## elementary step SiClCH3* + * → CH3* + SiCl* on Cu(111)
harmonic transition-state theory on rev-vdW-DF2 results
remark: this method missed its lab check on barriers
log10 of the forward rate constant in s⁻¹ (200 °C): -0.6
log10 of the forward rate constant in s⁻¹ (300 °C): 1.7
log10 of the forward rate constant in s⁻¹ (400 °C): 3.3
log10 of the backward rate constant in s⁻¹ (300 °C, per site at unit coverages): 9.0

## InGaZnO4 [P2/m, #10], Mn-on-Ga substitution, Ga and Zn ordered in rows, charge 0, spin 2, about Cs symmetry, nucleus: Ga with 5 O at 1.87 to 2.18 Å, 3.33 Å from the atom with the most spin, mean of 2 alike
r²SCAN on HSE06 geometries results
remark: the isotropic part lacks core polarization; in a test radical the isotropic part was over 25% off the all-electron value
isotropic ⁶⁹Ga hyperfine coupling a: 15.7 MHz
axial ⁶⁹Ga hyperfine coupling b (A∥ = a + 2b): 0.72 MHz

## rearranged form of amorphous SiO2 with F, one impact of a neutral 25 eV Ar atom, incident along the normal, aimed at a point 0.1 Å from the middle of the widest gap between the top atoms, on a line that passes 1.84 Å from F 0.5 Å below the top and 1.56 Å from O 1.2 Å below the top, slab at 0 K, depths below the host's highest atom, negative above it
r²SCAN molecular dynamics results
remark: the total energy wasn't well conserved; one trajectory, not a mean; a learned potential made the glass
gain in potential energy (at 1.2 fs): -0.02 eV
gain in potential energy (at 7.1 fs): 0.08 eV
gain in potential energy (at 13 fs): 0.81 eV
gain in potential energy (at 19.2 fs): 3.17 eV
gain in potential energy (at 25.8 fs): 4.80 eV
gain in potential energy (at 32.8 fs): 3.22 eV

## H-terminated Si(100)-(2×1) (one H per dimer atom), band of the Si-H stretch of SiH bonded to three Si (one mode per cell) at the reacting site before the step Si-H* + HfCl4 → Si-Cl* + HfHCl3, 1.2 nm² cell
DFT (PBEsol) results
harmonic wavenumber: 2095 cm-1

## S substituting for Si at the coincidence interface of C54 TiSi2(001) with Ru(0001), one solute atom per 0.79 nm², matched at 1:3 surface cells, rotated by 29.9°, Ru strained by 2% and 1.4%, with a the shortest axis and c the longest
RPBE results
remark: the same calculation in r2SCAN missed its lab check; an idealized interface, with no sites tried inside the Ru; the conductor would break within itself first
Rice-Wang change in the work of separation per solute atom (negative if embrittling) (solute on the TiSi2 fracture surface): -1.42 eV

## isolated Cl⁰–Kr⁰ atom pair, lowest electronic state found, relative to the separate atoms
scalar-relativistic LDA results
remark: not checked against measurements
interaction energy (1.8 Å apart): 5.147 eV
interaction energy (2 Å apart): 1.998 eV
interaction energy (2.2 Å apart): 0.508 eV
interaction energy (2.4 Å apart): -0.122 eV
interaction energy (2.6 Å apart): -0.330 eV
interaction energy (2.8 Å apart): -0.348 eV

## isolated Al⁰–Mo⁰ atom pair, lowest electronic state found, the interaction energy over the bare nuclei's repulsion
scalar-relativistic r²SCAN results
remark: not checked against measurements
screening function (0.5 Å apart): 0.0681
screening function (0.6 Å apart): 0.0458
screening function (0.7 Å apart): 0.0326
screening function (0.8 Å apart): 0.0241
screening function (0.9 Å apart): 0.0179
screening function (1 Å apart): 0.0131

## first transition state in the aqueous cleavage of the Si-O bond of Si(CH3)3-OSi(OH)3 (a cluster model of a silylated oxide or low-k film) by acetic acid, 3 further explicit waters, etchant at 1 mol/L, associative path; at this point: Si-O forms and 2 H transfers
B3LYP-D4/C-PCM results
Si-O distance (bond to the leaving group): 1.820 Å
magnitude of the imaginary frequency: 61 cm-1
Si-O distance (forming bond): 2.262 Å
angle between the forming bond and the bond to the leaving group: 173 degrees

## SiF2N(CH3)2* → SiFN(CH3)2* + F* on the Si-terminated tetragonal MoSi2(112) surface
rev-vdW-DF2 results
Si-F distance in the transition state (breaking bond): 1.98 Å
magnitude of the transition state's imaginary frequency (rigid slab): 171 cm-1
net Bader charge on the adsorbate in the transition state: -0.66 e
zero-point correction to the forward barrier: -0.04 eV

## Pca2₁ HfO2 with 6.25% Al on cation sites, compensated by vacancies on 1.56% of O sites, (001) film at -3% biaxial strain, one quasi-random Hf30Al2O63 cell, single domain, axis 1 the long one and 3 along the polarization as counted from fluorite
r²SCAN+rVV10 results
remark: not checked against measurements
piezoelectric constant d33,f of a clamped film (along its normal): -0.20 pm/V

## amorphous SiO2 on amorphous InGaZnO4, O atom (bonded to 1 Si at 1.58 Å and 1 In at 1.98 Å with an angle of 153°; 2.7 Å from the defect's centre; 1.2 Å into the amorphous SiO2 from the interface) at an O vacancy (charge 0; 1.3 Å into the amorphous InGaZnO4 from the interface) in a stack
HSE06 ΔSCF results
remark: atoms' shifts narrowly missed their lab check; one small model of the interface; includes a wider rearrangement of the stack
core-level O 1s binding-energy shift (relative to the same atom without the defect): 0.32 eV

## aqueous conversion of [Co(C6H5O2)(H2O)4]⁺ (octahedral, quartet, ligand bound by 1 phenolic O and 1 phenolic OH, protonated at coordinated phenolic O) to [Co(C6H5O2)(H2O)3]⁺ (trigonal bipyramidal, quartet, ligand bound by 1 phenolic O and 1 phenolic OH, protonated at coordinated phenolic O), balanced by liquid water; ligand, in any protonation state: catecholate
ωB97M-V/SMD//B3LYP-D4 with no outer waters results
remark: not checked against measurements
standard Gibbs energy change at 25 °C: 8.9 kJ/mol